DFT results

r2SCAN+rVV10 with HSE06 band edges predicts that the Nb_Li defect in lithium hexachloroniobate (LiNbCl6) (R-3, #148) (remark: further charges may be stable; The perfect crystal gains by a distortion that a defect or a carrier set off in another calculation, so it is probably unstable at 0 K, and these numbers are for the undistorted form) has a (4+/3+) CTL above the VBM of 2.27 eV, a (4+/3+) CTL below the CBM of 0.85 eV, a (3+/2+) CTL above the VBM of 2.53 eV and a (3+/2+) CTL below the CBM of 0.60 eV.
DFT-r2SCAN predicts that the (100) Pr2Ta2O7Cl2 surface (C2/m, #12) (terminated by Cl (out of OCl) over Pr, O (out of OCl) and O) has a surface energy of 0.7 J m-2.
DD-RSH-CAM predicts that the V_F defect in lead fluoride sulfate (Pb2(SO4)F2) (C2/c, #15) (remark: further charges may be stable) has a (+/-) CTL above the VBM of 4.36 eV and a (+/-) CTL below the CBM of 2.15 eV.
DD-RSH-CAM gives O vacancy in monoclinic RbTaO3 (C2/m) (site 4i at 0.12 0 0.45) a (2+/+) CTL above the VBM of 5.15 eV, a (2+/+) CTL below the CBM of 1.84 eV, a (+/0) CTL above the VBM of 5.49 eV and a (+/0) CTL below the CBM of 1.51 eV.
PBE0 gives the H_i–Sr_Zr center in monoclinic zirconium dioxide a binding energy of the complex (energy cost of separating the pair) for Sr_Zr^{2-} + H_i^{+} ⇌ (Sr_Zr–H_i)^{-} of 0.68 eV and a binding energy of the complex (energy cost of separating the pair) for Sr_Zr^{2-} + H_i^{-} ⇌ (Sr_Zr–H_i)^{3-} of -0.06 eV.
r2SCAN with HSE06 band edges predicts that interstitial O in reidite (ZrSiO4) (I41/a) has a (2+/+) CTL above the VBM of 0.62 eV, a (2+/+) CTL below the CBM of 5.36 eV, a (+/0) CTL above the VBM of 1.20 eV, a (+/0) CTL below the CBM of 4.78 eV, a (0/2-) CTL above the VBM of 3.10 eV and a (0/2-) CTL below the CBM of 2.88 eV.
r2SCAN with HSE06 band edges predicts that the As_Si defect in β-silicon triboride (Wyckoff 8i, x = 0.23, y = 0.25, z = 0.56, growth conditions giving the defect its lowest formation energy) has a formation energy (EF = Eg/2) of 0.74 eV.
DFT-r2SCAN predicts that the (100) CoPt surface (Pmma, #51) (terminated by CoPt over CoPt) has a m_loc of the uppermost Co sites of 2.23 μB and a m_loc of the uppermost Pt sites of 0.39 μB.
DFT-r2SCAN gives the Sn_Ge–Si_Ge center in diamond-cubic germanium a binding energy of the complex (energy cost of separating the pair) for Si_Ge^{0} + Sn_Ge^{0} ⇌ (Si_Ge–Sn_Ge)^{0} of -0.01 eV.
r2SCAN+rVV10 gives CmHCl2 (R3m, #160) a distance to the convex hull of 0.0 meV/atom, a cohesion energy of 4.28 eV atom⁻¹, a theoretical density of 6.41 g/cm³, a net magnetic moment of 0.00 μB per formula unit and a formation energy with SOC of -1.983 eV atom⁻¹.
DFT-HSE06 gives the (10-14) surface of CrMoF6 (R-3) (ending in F over F and CrMoF2, from the bulk band edges) a CBM depth below vacuum of 3.7 eV.
DFT-HSE06 gives a randomly substituted solid solution of Ni0.75Zn0.25TiO3 (R-3, #148) a computed band-gap energy of 4.3 eV.
DFT-r2SCAN gives the (10-10) wurtzite gallium(III) phosphide surface (P6_3mc, #186) (terminated by GaP over GaP) a surface energy of 0.8 J m-2. In the lab, GaP (zinc-blende, F-43m) shows a surface energy of 1.9 J/m² ((110) face).
DFT-HSE06 predicts that the F_S defect in Cu2MgSiS4 (I-42m, #121) has a (+/-) CTL above the VBM of 1.73 eV and a (+/-) CTL below the CBM of 1.25 eV.
DFT-HSE06 gives the F_i–F_i center in zinc-blende SiGe (F-43m, #216) (ordered alloy) (remark: F_i–F_i(0) can rearrange into a lower defect; at or just beyond a band edge in HSE06) a (0/2-) CTL above the VBM of 1.09 eV and a (0/2-) CTL below the CBM of 0.00 eV.
DFT-HSE06 gives the H_i–H_i center in zinc telluride (ZnTe) (F-43m, #216) a binding energy of the complex (energy cost of separating the pair) for H_i^{-} + H_i^{+} ⇌ (H_i–H_i)^{0} of 2.68 eV.
DFT-HSE06 gives the (101) ZnGa2SiAs4 surface (I-42m, #121) (terminated by a half-occupied layer of Zn over As, from the bulk band edges) a CBM depth below vacuum of 3.5 eV.
r2SCAN with HSE06 band edges gives the Ce_Na defect in cubic antiperovskite Na3OCl (at the chemical potential limit most favorable to the defect) (remark: further charges may be stable) a formation energy (EF = Eg/2) of 0.89 eV.
DFT-r2SCAN gives the (201) facet of copper(II) oxide (CuO) (P4_2/mmc, #131) (terminated by Cu over O, from the bulk band edges) a CBM depth below vacuum of 5.1 eV.
r2SCAN+rVV10 gives the (101) In4(P2S6)3 surface (P2_1/c, #14) (terminated by 2 S (out of In2P2S6) over PS3 (out of InP2S6), InPS3 (out of InP2S6), In2P2S4 (out of In2P2S6) and InP2S6) an azimuthally averaged tensile surface stress of 0.0 N/m.
PBE0 gives Al on Si's site next to interstitial F in alpha-quartz SiO2 (P3221) (remark: Al_Si–F_i can rearrange into a lower defect; F_i(+1) can rearrange into a lower defect; F_i can rearrange into a lower defect) a binding energy of the complex (energy cost of separating the pair) for Al_Si^{0} + F_i^{+} ⇌ (Al_Si–F_i)^{+} of 0.75 eV.
DFT-HSE06 gives a randomly substituted solid solution of La0.25Y0.75ScO3 (Pnma, #62) a computed band-gap energy of 6.1 eV.
DFT-r2SCAN gives the (0001) anti-CdI2-type tantalum hemicarbide surface (terminated by Ta over C) a surface energy of 3.1 J m-2.
r2SCAN+rVV10 with HSE06 band edges gives the F_O defect in β-lead monoxide (Pbcm, #57) (remark: further charges may be stable) a (+/-) CTL above the VBM of 2.92 eV and a (+/-) CTL below the CBM of 0.04 eV.
r2SCAN+rVV10 with HSE06 band edges gives the Al_Sn defect in MgHgSn2As4 (I-4, #82) (2b site (0, 0, 0.5), under growth conditions most favorable to the defect) a charge-state 0 formation energy (EF at the VB maximum) of 0.89 eV and a charge-state -1 formation energy (EF at the VB maximum) of 0.90 eV.
r2SCAN+U predicts that the (010) Sr2Co(PO4)2 surface (P2_1/c, #14) (terminated by Sr over O) has a filled surface-state position with respect to the VB maximum of 0.17 eV and an azimuthally averaged tensile surface stress of 0.4 N/m.
DFT-r2SCAN gives the (01-12) dolomite calcium magnesium carbonate surface (terminated by C over O, from the bulk band edges) an ionization potential (IP) of 7.9 eV.
DFT-HSE06 predicts that the (110) Cd2ZnO3 surface (Imm2, #44) (terminated by a half-occupied layer of Cd over O, from the bulk band edges) has a CBM depth below vacuum of 4.6 eV.
DFT-HSE06 gives N-vacancy-assisted migration of N-site O in zinc-blende boron nitride (F-43m, #216) (doubly positive) (remark: The guest and the vacancy have formal charges of one sign, so they may repel, and be kept together only by the definition) a migration barrier in all three dimensions of 6.91 eV and a max. ETS over solute jumps of 5.69 eV.
DFT-HSE06 predicts that the N_O defect in rhombohedral lanthanum gallate has a (0/-) CTL above the VBM of 1.86 eV and a (0/-) CTL below the CBM of 3.62 eV.
DFT-HSE06 gives the (11-1) facet of nickel metavanadate (NiV2O6) (C2/c, #15) (terminated by O over V, from the bulk band edges) a CBM depth below vacuum of 5.4 eV.
DFT-r2SCAN gives the V_Mg^{0} defect in wurtzite-derived magnesium germanium nitride (Mg-rich conditions) a formation energy before geometry optimization of 7.46 eV and a change in net magnetic moment of 2 μB.